r2SCAN shifted to the HSE06 gap gives K$_3$CuMg$_2$F$_9$ [C2/m, no. 12] a threshold energy for direct absorption of 1 per micrometer of 5.37 eV, a theoretical onset energy in excess of the band gap E$_g$ of 0.89 eV, a threshold energy for direct absorption of 10 per micrometer of 7.56 eV, an α$_{direct}$ at λ = 589 nm of 0.00 per μm and an ideal solar conversion efficiency of a 0.5 micron thick PV cell without phonon-assisted absorption of 0.0 %.
r2SCAN+rVV10 predicts that La$_3$SnO [C2/m, no. 12] has an unscreened free-carrier plasma energy ħω_p of 1.74 eV, a lowest unscreened intraband plasma energy over electric-field directions of 1.21 eV, a lowest plasmon energy of 9.03 eV, a solar absorptivity of the opaque material of 51 %, a daylight transmittance of a 10 nm film of 36 % and a spectral width of the indefinite-permittivity range of 0.00 eV.